When K4AlTaCl12 (space group R-3m) (+2.4% (10-10) biaxial strain, out-of-plane dimension fixed) is calculated with AM05, the m_h* (harmonic average over directions) is 2.228 m_0.
We ran PBE on ferroelectric orthorhombic HfO2 (-1% (001) biaxial strain) and found that its m_h* (harmonic average over directions) is 1.944 m_0, its ΔE vs. the undeformed cell is 3.482 meV/atom and its mean in-plane normal stress in the tension-positive convention is -4.649 GPa.